rVV10 run on MoWNbS6 [P3m1, No. 156], Sb incorporated on the S sublattice (Sb_S) (site 1 of 6), on 1 of 24 sublattice sites finished: substitution energy = 2.2 eV
hybrid DFT (HSE06) run on Ni2Ga2Al [P-3m1], (11-20) surface, 6.0 Å film finished: density of states within about 0.2 eV of the Fermi level = 0.346 states/eV per atom
WC run on PdTeI [P42/mmc], (001) surface, 11.2 Å film finished: density of states within about 0.2 eV of the Fermi level = 0.276 states/eV per atom
DFT (LDA) run on Sn2AgSb3 [Cc, No. 9], neutral antisite Ag on the Sn sublattice (Ag_Sn) (site 2 of 2), supercell size: 36 atoms, reference: pure elements (remark: doubtful: it includes the strain energy of another functional's geometry) finished: formation energy = 1.1 eV
HSE12 run on SnVS4(001) [P21/c, No. 14], 6.2 Å slab (remark: doubtful: this k-mesh is coarse for a metal) finished: electron affinity = 4.2 eV
DFT (PBEsol) run on alpha-CV2(001), 10.0 Å slab finished: work function = 3.4 eV
hybrid DFT (HSE06) run on La2PoTe [P4/mmm, No. 123] finished: volume = 35 Å³/atom
BEEF-vdW run on Pb3Sn2HgTe6 [P-1] finished: density of states within about 0.4 eV of the Fermi level = 0.289 states/eV per atom
DFT (r2SCAN) run on Fr3FeF6 [Fm-3m], (110) surface, 13.5 Å film finished: surface energy = 0.2 J/m2
hybrid DFT (HSE06) run on KTeOF3 [P21, No. 4], Sb incorporated on the Te sublattice (Sb_Te), on 1 of 4 sublattice sites finished: calculated widest gap near the Fermi level = 2.915 eV, calculated gap between filled and empty levels = 2.201 eV, net spin moment of the cell = 1 μB, largest spin moment on one atom = 0.186 μB
DFT (PBEsol) run on BiNa3O4(110) [P2/c, No. 13], 8.5 Å slab (remark: doubtful: the cell's symmetry or starting geometry may have kept it from a lower structure) finished: surface energy = 1.2 J/m2
r2SCAN+D3(BJ) run on Al2SrO4 [Ama2, No. 40], N incorporated on the O sublattice (N_O) (site 1 of 3), N doping level: 12.5% finished: net spin moment of the cell = 1 μB, largest spin moment on one atom = 0.622 μB